* C10H8N2 (space group P21/c): r2SCAN+D3(BJ) mean electron effective mass 4.40 electron masses
* double perovskite Ba$_2$YSbO$_6$ (space group Fm$\bar{3}$m): mBJ mean electron effective mass 0.54 electron masses
* MgHgMn2Te4 (space group R3m): HSE06 (remark: not the ground state) mean electron effective mass 0.10 electron masses
* Si$_2$CN$_4$ (space group Aea2), -1.5% biaxial strain in the (010) plane: WC mean electron effective mass 0.93 electron masses